Computed values

## triclinic CsFrBr$_{2}$Cl$_{2}$ (P-1)
DFT-HSE06 results
conduction-band effective mass: 1.21 m_e

## orthorhombic Al$_{2}$Ga$_{2}$PSb$_{3}$ (Amm2)
DFT-HSE06 results
remark: doubtful: the gap is so narrow that the bands may be inverted
conduction-band effective mass: 0.10 m_e

## wurtz-stannite CdAg$_{2}$SiS$_{4}$
AM05 results
conduction-band effective mass: 0.19 m_e

## trigonal Zn$_{5}$MgO$_{6}$ (P-3m1)
DFT-PBEsol results
conduction-band effective mass: 0.21 m_e

## orthorhombic PdRb$_{2}$F$_{3}$Br (Amm2)
DFT-PBEsol results
remark: doubtful
conduction-band effective mass: 1.51 m_e

## Cs3Rb3Cl2Br4 (C2)
r²SCAN+D3(BJ) results
conduction-band effective mass: 0.40 m_e

## trigonal Zn$_{3}$Cd$_{2}$MgO$_{6}$ (P3m1)
DFT-r2SCAN results
conduction-band effective mass: 0.16 m_e

## cubic Rb2GeF6 (Fm-3m)
DFT-PBEsol results
conduction-band effective mass: 0.66 m_e

## orthorhombic AlGaS$_{2}$ (Pnma)
DFT-r2SCAN results
conduction-band effective mass: 0.53 m_e

## K2InI5 (C2)
DFT-r2SCAN results
conduction-band effective mass: 0.56 m_e

## triclinic SnAgI$_{3}$ (P1)
WC results
remark: doubtful
conduction-band effective mass: 0.19 m_e

## triclinic PtSnHfSe$_{5}$S (P1)
BEEF-vdW results
remark: doubtful
conduction-band effective mass: 1.22 m_e